Calculated properties

## C3Nb2V2 (R3m, no. 160), tungsten substituting for niobium (6-fold site), substituted fraction x = 1/8
r²SCAN results
density of states within about 0.4 eV of the Fermi level: 0.517 states/eV per atom

## SiTiW (Pnma, no. 62)
HSE results
density of states within about 0.4 eV of the Fermi level: 0.344 states/eV per atom

## Al3MoRu4 (P4/mmm, no. 123), neutral vacant aluminum site (site 1 of 3), 32-atom simulation cell
OFR2 results
density of states within about 0.4 eV of the Fermi level: 0.573 states/eV per atom

## AlCoNb (I4mm, no. 107), titanium substituting for niobium, substituted fraction x = 1/9
r²SCAN results
density of states within about 0.4 eV of the Fermi level: 0.641 states/eV per atom
spin polarisation near the Fermi level: -11.85 %
net spin moment of the cell: 11.4 μB
largest spin moment on one atom: 1.269 μB

## Al4NiRu3 (Pmmm, no. 47)
r2SCAN+rVV10 results
density of states within about 0.4 eV of the Fermi level: 0.517 states/eV per atom

## Hf3MgPd12 (P4/mmm, no. 123)
N12 results
remark: doubtful
density of states within about 0.4 eV of the Fermi level: 0.345 states/eV per atom

## Sc2Pt9Zn (P4/mmm), neutral Pt vacancy (site 4 of 4), 24-atom cell
optB88-vdW results
density of states within about 0.4 eV of the Fermi level: 0.668 states/eV per atom

## Ag3Ga9Sr (P-1, no. 2), neutral vacant gallium site (5-fold site), 26-atom simulation cell
HSE12s results
remark: doubtful: a label or description may not fit the structure that was computed
density of states within about 0.4 eV of the Fermi level: 0.281 states/eV per atom

## Fe3Co4Al (P4/mmm), Ru substituting for Co, 1 in 16
GGA-PBEsol results
density of states within about 0.4 eV of the Fermi level: 0.700 states/eV per atom
spin polarisation near the Fermi level: -41.64 %
largest spin moment on one atom: 2.808 μB

## CaRuRhC2 (I-4m2), Mn substituting for Ru, 1 in 5
r2SCAN-L results
density of states within about 0.4 eV of the Fermi level: 0.376 states/eV per atom

## AlGa3N3P (P3m1, no. 156), neutral vacant nitrogen site (site 2 of 6), 48-atom simulation cell
mBEEF results
density of states within about 0.4 eV of the Fermi level: 0.100 states/eV per atom

## Mo3Nb4Ni (Pmmm, no. 47)
GGA-PBEsol results
density of states within about 0.4 eV of the Fermi level: 0.842 states/eV per atom

## Co12P7Zr2 (P-6, no. 174)
r²SCAN results
density of states within about 0.4 eV of the Fermi level: 0.420 states/eV per atom
spin polarisation near the Fermi level: 14.78 %
largest spin moment on one atom: 1.271 μB

## Mg2Pd9Ta (P4/mmm, no. 123), cadmium substituting for magnesium, substituted fraction x = 1/8
r²SCAN results
density of states within about 0.4 eV of the Fermi level: 0.651 states/eV per atom

## Ni8Zn3Zr (P3m1, no. 156), neutral vacant zinc site (next to 12 Ni and 4 Zn), 36-atom simulation cell
HSE results
density of states within about 0.4 eV of the Fermi level: 0.617 states/eV per atom

## Al2HfIr (Cmcm, no. 63), nickel substituting for iridium, substituted fraction x = 1/8
HSE results
density of states within about 0.4 eV of the Fermi level: 0.310 states/eV per atom